Calculated properties

HfZrO₄ (space group Pc, No. 7), Ti-C pair (TiHf–CO), polar orthorhombic phase, Hf and Zr in alternate (001) planes, charge -1, spin 1/2, on the O site with 2 Hf and 1 Zr at a mean 2.11 Å, about C1 symmetry, nucleus: O with 1 Hf at 2.07 Å, 2 Zr at 2.08 to 2.19 Å and 1 Ti at 2.42 Å, 2.79 Å from the atom with the most spin / PBEsol on HSE06 geometries (remark: this charge is never the stable one) / ¹⁷O isotropic hyperfine coupling constant -16.7 MHz / axial component of the ¹⁷O hyperfine tensor, (A∥ − A_iso)/2 -4.77 MHz / ¹⁷O quadrupolar coupling constant CQ -1.51 MHz / spin density integrated over the atom's Voronoi cell 0.036 electrons
O vacancy near the interface of orthorhombic HfO₂(100) on amorphous SiO₂, interface 2, 0.3 Å deep in orthorhombic HfO₂, 2 bonds to Hf and 1 to Si / r²SCAN (remark: one site in one model; the same calculation in HSE06 missed its lab check) / ε(0/-1) − E_VBM (orthorhombic HfO₂) 4.34 eV / ε(-1/-2) − E_VBM (orthorhombic HfO₂) 4.71 eV
In-doped polar orthorhombic HfO₂ (Pca2₁) with In on 6.25% of cation sites and charge-compensating vacancies on 1.56% of O sites, (111) layer under equibiaxial strain of +2%, one Hf₃₀In₂O₆₃ special quasi-random cell, domain-wall-free switching with interchange of spacer and polar sublayers / r2SCAN+rVV10 (remark: this method missed its lab check; another path to the same state is lower; real films switch at far lower fields) / intrinsic Ec from the steepest slope of the path (forward) 14.2 MV/cm / intrinsic switching field from the maximum slope of the energy path, backward 15.2 MV/cm
oxygen vacancy with incorporated hydrogen near the interface between amorphous La₂O₃ and the amorphous SiO₂ beneath it, 1.8 Å into the a-La₂O₃ from interface 1 / r²SCAN (remark: one site in one model; the glass itself may hold the carrier; a lower electronic state wasn't relaxed; the same calculation in HSE06 missed its lab check) / Et − Ev (0/-1), a-La₂O₃ 3.58 eV
zinc-blende ZnTe, H atom occupying a Te lattice site (HTe), charge state +1, H relaxed off-center, resembling an interstitial–vacancy pair / GGA-PBEsol / H–Zn distance for the 2 nearest Zn atoms among the neighbors of H and of its initial site 1.78 Å / k_stretch(H–Zn) for the 2 nearest Zn neighbouring H or its starting site 1.9 eV/Å² / interatomic distance between H and the 3rd through 4th nearest of the zinc atoms neighboring it or its unrelaxed position 3.96 Å / k_stretch(H–Zn) for the 3rd–4th closest Zn to H among those adjacent to it or to its initial site -0.1 eV/Å²
S/Ru(101̄0) with 2.2 S atoms nm⁻² adsorbed on the originally clean surface, reaction S(g) → S(surface), in-plane supercell area: 0.92 nm2 / RPBE//r2SCAN+rVV10 (remark: r2SCAN+rVV10 missed its lab check; r2SCAN+rVV10's magnetism here may be an artefact) / mean reaction energy between zero coverage and this coverage -5.35 eV
Hf(CH₃O)₃I + HI → Hf(CH₃O)₂I₂ + CH₃OH (gas-phase protonolysis) / PW6B95-D3(BJ)//ωB97X-D3(BJ) (remark: the same calculation in ωB97M-V missed its lab check on activation energies) / Δ‡H at 298 K (singlet PES, referenced to separated reactants) -2.2 kJ mol⁻¹
monoclinic Ga₂O₃, Zn-Fe pair (ZnGa–FeGa), charge +1, spin 3/2, on the Ga site with 4 O at a mean 1.84 Å and the Ga site with 6 O at a mean 2.00 Å, about C1 symmetry, nucleus: O with 1 Fe at 1.72 Å, 1 Zn at 2.07 Å and 1 Ga at 2.10 Å, 1.72 Å from the atom with the most spin / HSE (remark: the ground state is unsure) / p-projected spin magnetization within the atom's PAW sphere 0.186 electrons
amorphous 5:1:6 indium-gallium-zinc oxide, O atom (bonded to 1 In and 3 Zn; 2.89 Å from the defect) at interstitial H (charge -1; as a hydroxyl; nearest metals Zn at 2.4 Å, In at 2.4 Å, Zn at 2.4 Å, In at 2.5 Å and Zn at 2.9 Å) / HSE06 on r2SCAN geometries (remark: such values missed their lab check; a learned potential made the glass; the structure isn't a minimum in HSE06; it may ionize in a larger cell; metals trap two of the electrons, and in HSE06 such forms are almost never as stable as charge +1) / ¹⁷O quadrupole coupling constant (C_Q) 1.54 MHz
H-terminated Si(100)-(2×1) (one H per dimer atom), C atom (in C5H13O2Si; bonded to 3 H and O; one of 2 alike) of the adsorbed product of the step Si-H* + Si(nPr)(OMe)3 → Si-Si(nPr)(OMe)2* + MeOH, areal coverage of 0.85 per square nanometer / HSE06 ΔSCF on r2SCAN+rVV10 geometries (remark: not checked against measurements; the product may have lower forms) / core-level C 1s binding-energy shift (relative to C bonded to 3 H and O in gaseous Si(nPr)(OMe)3, a mean over 3 such atoms) -1.27 eV
amorphous SiBCN with 8% H (modelled as Si28B24N54C8H10), reaction Si-N + CH3OH → Si-OCH3 + H-N of one molecule with one Si-N bond, at one 1.78 Å bond picked as typical, with the attacked Si bonded to 4 N, and the leaving N to 3 Si at angles of 111° and 122° to the bond / PBE0-D3(BJ) on r2SCAN+rVV10 geometries (remark: barely checked against measurements; the glass is a bond-switching model; other bonds change too; this glass's gap and easiest reactions may be those of defects; probably about 0.2 eV too low, to judge by coupled cluster on molecules) / E(TS) − E(free molecule) − E(empty glass) 2.12 eV / E_act with respect to the molecule's most favorable state next to the bond 0.93 eV
bare wurtzite ZnO(10-10), surface Zn atom (bonded to 3 O, and to Br of the adsorbate; level with the adsorbate-free surface's top heavy atom; Zn-O 1.89 to 1.99 Å, Zn-adsorbate Br 2.59 Å) beside reacted HBr (split into Br (on Zn) and H (on O)), coverage 0.75 per nm² / PBEsol ΔSCF on r2SCAN+rVV10 geometries (remark: its lab check passed, but had no case like this; other products may be lower) / binding energy offset of the zinc 2p3/2 photoemission peak from the substrate's own peak 0.32 eV
substitutional fluorine impurity (F_O) in amorphous In-Ga-Zn-O of composition In:Ga:Zn = 2:3:1, O site, d(O–Ga) = 1.86, 2.06 Å and d(O–In) = 2.20, 2.23 Å in the defect-free cell, EF = E_CBM, chemical potentials from ½F₂ and ½O₂ / HSE06 (relaxed in HSE06) (remark: a learned potential made the glass; not checked against measurements; one site in one model) / formation energy in charge state +1 0.03 eV
the gas-phase dissociative electron attachment e⁻ + WF5(OH) → WF5⁻ + OH / CCSD(T)//ωB97X-D3(BJ) (remark: not checked against measurements) / 0 K thermochemical limit for the reaction 1.73 eV
α-quartz SiO₂, H-P pair (Hᵢ–P_Si), spin-polarized, total moment 1 μB at charge state +1 and 0 μB at charge state 0, not the lowest-energy structure but a metastable one at charge state +1 / HSE (remark: one charge is never the lowest (negative U); the carrier changes its orbital on the way; one vibration describes it poorly; from an extrapolated curve; such barriers missed their lab check, and real ones can be far lower) / classical hole capture barrier at charge 0 from the configuration coordinate diagram 0.01 eV
CH₃OH* → CH₃* + OH* on Rh(100) / optB88-vdW//rev-vdW-DF2 (remark: not checked against measurements) / ΔEr (each adsorbed species calculated separately) -0.52 eV